Simulation summary

Compound  Space group  Case  Method  Theoretical band gap [eV]
ordered Mg0.2Zn0.8S  R3m  keeping the MgCd4S5 lattice  PBEsol  1.37
Ag2 Mg1 Si2 Sr1  P-3m1  -  HSEsol  0.00